a-Hf18.18Si18.18N18.18O45.45, copper interstitial defect (Cu_i), averaged over sites by DFT (r2SCAN) (remark: the same calculation in HSE06 failed its lab check in oxides; a learned potential made the glass) => (+3/+2) charge transition level above the VBM -0.05 eV, (+2/+1) charge transition level above the VBM 0.38 eV, (+1/0) charge transition level above the VBM 2.69 eV, acceptor ionization energy (0/−1) 2.44 eV, (+3/+1) charge transition level above the VBM 0.17 eV, (+1/−1) charge transition level above the VBM 2.57 eV
amorphous Al2O3, F on O's site, mean over sites by DFT (r2SCAN) (remark: the same calculation in HSE06 failed its lab check; a learned potential made the glass) => (+1/0) charge transition level above the VBM 4.49 eV, acceptor ionization energy (0/−1) 3.58 eV, (+1/−1) charge transition level above the VBM 4.03 eV